crystal & functional & polycrystalline shear modulus in the Voigt-Reuss-Hill approximation [GPa] & E_Hill [GPa] & C11 [GPa] & C12 [GPa] & C13 [GPa] & C33 [GPa] \\
\hline
chalcopyrite BeP2Si & r²SCAN & 76.71 & 183.2 & 175.7 & 59.57 & 62.15 & 180.5 \\